We ran r2SCAN meta-GGA on BeCd<sub>4</sub>SeTe<sub>4</sub> (R3m, no. 160) and found that its lowest zone-centre optic mode frequency (negative when imaginary) is 22.18 cm^-1.

When IrCoCuAl (F-43m) is calculated with HISS, the mean atomic volume is 12.9 Å³/atom.

When Cs<sub>2</sub>AsF<sub>5</sub> (I4mm, no. 107) is calculated with PET-MAD-S 1.6 (machine-learned potential), the formation energy is -2.69 eV per atom.

When GeBi<sub>4</sub>Te<sub>7</sub> (P-3m1, no. 164) (-2.4% uniaxial strain along [11-20]) is calculated with DFT-LDA, the mean atomic volume is 31.5 Å³/atom.

When Mo<sub>2</sub>PtRh (I4/mmm, no. 139) is calculated with r2SCAN meta-GGA, the mean atomic volume is 14.8 Å³/atom.

We ran M11 on SrCa<sub>2</sub>S<sub>3</sub> (P-3m1, no. 164) (on the lattice of SrCa2Se3) and found that its theoretical direct band gap is 8.672 eV.

We ran DFT (PBEsol) on Pb<sub>3</sub>SnSe<sub>2</sub>Te<sub>2</sub> (R3m, no. 160) and found that its Voigt–Reuss–Hill shear modulus is 29.17 GPa, its VRH-averaged elastic modulus E is 73.11 GPa, its elastic stiffness coefficient c<sub>11</sub> is 86.80 GPa, its elastic stiffness coefficient c<sub>12</sub> is 23.59 GPa and its elastic stiffness coefficient c<sub>13</sub> is 38.24 GPa.

When ordered AlAs<sub>0.5</sub>Sb<sub>0.5</sub> (R3m, no. 160) (+3% uniaxial strain along [0001]) is calculated with r2SCAN meta-GGA, the strain energy is 8.447 meV/atom and the uniaxial stress σ (positive in tension) is 3.450 GPa.

We ran r2SCAN meta-GGA on SrNbNO<sub>2</sub> (I4cm, no. 108) and found that its mean atomic volume is 13.4 Å³/atom.

We ran r2SCAN meta-GGA on BaS<sub>3</sub> (C2/m, no. 12) and found that its mass density is 3.887 g/cm³, its avg. NN distance r<sub>NN</sub> is 2.606 Å, its unit-cell parameter a is 9.778 Å, its unit cell dimension b is 4.705 Å, its lattice constant c is 4.405 Å and its angle between the a and c axes of the conventional cell is 100.1 °. Measurements on BaS3 (P-421m) find a density of 3.94 g/cm³ (single crystal, X-ray density, X-ray diffraction).

When Ir<sub>5</sub>Pt (Cmmm, no. 65) (-1% biaxial strain in the (001) plane) is calculated with DFT (PBEsol), the electronic DOS in a window of about ±0.2 eV centered on the Fermi energy is 0.977 states/eV per atom, the strain energy is 5.843 meV/atom and the avg. in-plane stress (+ = tension) is -6.702 GPa.

When BaLaNi<sub>2</sub>Bi<sub>2</sub> (P-3m1, no. 164) is calculated with LDA (VWN), the electronic DOS in a window of about ±0.2 eV centered on the Fermi energy is 0.774 states/eV per atom.

We ran evGW0@r2SCAN on MgZn<sub>2</sub>S<sub>3</sub> (I-4m2, no. 119) (+2.25% shear strain between [001] and [110]) and found that its theoretical direct band gap is 4.119 eV.

When TiGeO<sub>4</sub> (I-4m2, no. 119) (-1.2% biaxial strain in the (001) plane) is calculated with DFT (PBEsol) (remark: without LO-TO splitting), the highest Γ-point phonon frequency is 775 cm^-1.

When Cs<sub>2</sub>H<sub>2</sub>FCl<sub>3</sub> (Fmm2, no. 42) (-2.4% uniaxial strain along [100]) is calculated with DFT (PBEsol) (remark: without LO-TO splitting), the highest Γ-point phonon frequency is 2600 cm^-1.

When In<sub>3</sub>GaSe<sub>4</sub>I<sub>4</sub> (P1, no. 1) is calculated with PET-OMat-S+D3(BJ) (machine-learned potential), the formation energy is -0.65 eV per atom.

We ran r2SCAN0+SOC on Ca<sub>4</sub>As<sub>2</sub>BrI (R-3m, no. 166) and found that its theoretical E<sub>gap</sub> is 3.03 eV.

We ran HSE06+D3 on MgBi2Te4 (R-3m) (remark: without LO-TO splitting) and found that its highest Γ-point phonon frequency is 219 cm^-1.

We ran OFR2 on Hf<sub>5</sub>BN<sub>4</sub> (I4/m, no. 87) (at 6 GPa) and found that its electronic DOS in a window of about ±0.2 eV centered on the Fermi energy is 0.246 states/eV per atom.

When NaKAuP (Ama2, no. 40) is calculated with HSE06 hybrid DFT, the electron band mass is 0.33 m_0.

When ZrHf2TaN4 (P2/m) is calculated with DFT (PBEsol) (remark: without LO-TO splitting), the highest Γ-point phonon frequency is 571 cm^-1.

When BaSe<sub>3</sub> (Pc, no. 7) is calculated with HSE06 hybrid DFT (remark: doubtful: it relaxed to a cell whose proportions differ from the given one's by over 8%), the formation energy is -1.16 eV per atom.

When TaMo4 (I4/m) is calculated with HSE06 hybrid DFT, the lowest zone-centre optic mode frequency (negative when imaginary) is 156.5 cm^-1.

When V<sub>4</sub>LiCuC<sub>2</sub> (P-6m2, no. 187) is calculated with r2SCAN meta-GGA (remark: doubtful: the average over energy may be far from the value at the Fermi level itself, and can even change the other way), the electronic DOS in a window of about ±0.2 eV centered on the Fermi energy is 0.740 states/eV per atom.

When ordered AlGe<sub>0.5</sub>Si<sub>0.5</sub> (Cm, no. 8) is calculated with HSE06 hybrid DFT (remark: doubtful), the Fermi-surface average of v<sub>F</sub> is 9.481 10⁵ m/s.

When Co<sub>2</sub>HfSi<sub>2</sub> (I4/mmm, no. 139) (+3% biaxial strain in the (100) plane) is calculated with r2SCAN meta-GGA, the lattice constant c is 9.842 Å, the mass density is 8.644 g/cm³, the avg. NN distance r<sub>NN</sub> is 2.359 Å, the shortest Si–X distance (X in the first shell) is 2.227 Å, the longest center-to-vertex distance in the Si coordination polyhedron is 2.395 Å and the out-of-plane strain ε<sub>⊥</sub> for the (100) orientation is -2.300 %.

We ran PET-OMat-S (machine-learned potential) on Cd6PtAg (Amm2) and found that its formation energy is -0.13 eV per atom.

We ran r2SCAN meta-GGA on WCu (Pmmn, no. 59) and found that its mean atomic volume is 14.0 Å³/atom.

When Na<sub>2</sub>CdI<sub>4</sub> (I-42m, no. 121) is calculated with DFT (PBEsol), the lowest zone-centre optic mode frequency (negative when imaginary) is 16.07 cm^-1.

When SrSn<sub>2</sub>As<sub>2</sub> (R-3m, no. 166) is calculated with optB88-vdW, the theoretical E<sub>gap</sub> is 0.00 eV.

We ran HSE06 hybrid DFT on YTlSSe (P-6m2) (-1.2% uniaxial strain along [0001]) and found that its lowest zone-centre optic mode frequency (negative when imaginary) is 33.13 cm^-1.

When NaAlSnPbO<sub>6</sub> (R3, no. 146) is calculated with DSH, the theoretical E<sub>gap</sub> is 3.41 eV.